{"formula": "hafnium palladium antimonide Hf₄PdSb", "sg": "#97", "xc": "the learned potential PET-MAD, at its own relaxed structure and not DFT's", "MLIP equilibrium volume V_0 [Å^3/atom]": 20.94, "formation energy (MLIP relaxation, no DFT) [eV/atom]": -0.490, "MLIP hull distance at the MLIP-optimized geometry [meV/atom]": 34}
{"formula": "intermetallic LiHfRuSn", "sg": "#216", "xc": "a learned potential, which relaxed it where DFT didn't", "MLIP equilibrium volume V_0 [Å^3/atom]": 16.40, "formation energy (MLIP relaxation, no DFT) [eV/atom]": -0.508, "MLIP hull distance at the MLIP-optimized geometry [meV/atom]": 100}
{"formula": "nickel beryllium silicide Ni₂BeSi₂", "sg": "#164", "xc": "a learned potential, which relaxed it where DFT didn't", "MLIP equilibrium volume V_0 [Å^3/atom]": 11.22, "formation energy (MLIP relaxation, no DFT) [eV/atom]": -0.445, "MLIP hull distance at the MLIP-optimized geometry [meV/atom]": -31}
{"formula": "titanium palladium silicide Ti₄Pd₃Si₅", "sg": "#6", "xc": "a learned potential, which relaxed it where DFT didn't", "MLIP equilibrium volume V_0 [Å^3/atom]": 14.47, "formation energy (MLIP relaxation, no DFT) [eV/atom]": -0.713, "MLIP hull distance at the MLIP-optimized geometry [meV/atom]": 54}